DFT results

adsorption system of SiH3Cl on hydroxylated Al2O3(0001) (α phase), 15.3 bridging OH nm^-2, coverage 0.73 × 10¹⁴ cm⁻², molecular state
functional: r²SCAN+rVV10
shortest nonbonded distance from adsorbate Si to surface O: 2.59 Å
largest change in Si-Cl bond length on adsorption: 0.035 Å
largest change in Si-H bond length on adsorption: -0.005 Å

SiF4 adsorbed on dried amorphous SiO2, with strained, exposed Si and 1.4 free OH per nm², coverage 0.69 per nm², intact
functional: r²SCAN+rVV10
remark: one small patch, and a learned potential made the glass; the surface is metastable, as it has a lower form; at best metastable, as a reacted form is lower in r2SCAN+rVV10
shortest nonbonded distance from adsorbate Si to surface O: 2.85 Å
largest change in Si-F bond length on adsorption: 0.012 Å

SiH2Cl2 adsorbed on a β-Si3N4(0001) surface terminated with 6.0 OH nm⁻² and 6.0 NH nm⁻², coverage 0.67 × 10¹⁴ cm⁻², molecular state
functional: r²SCAN+rVV10
remark: the surface is metastable, as it has a lower form
shortest nonbonded distance from adsorbate Si to surface O: 3.27 Å
largest change in Si-Cl bond length on adsorption: -0.002 Å
largest change in Si-H bond length on adsorption: -0.002 Å

SiH4 adsorbed on Ge(100)-(2×1), with one OH and one H on each dimer, and every OH on the same side of the row, coverage 0.78 per nm², intact
functional: r²SCAN+rVV10
shortest nonbonded distance from adsorbate Si to surface O: 2.93 Å
largest change in Si-H bond length on adsorption: 0.005 Å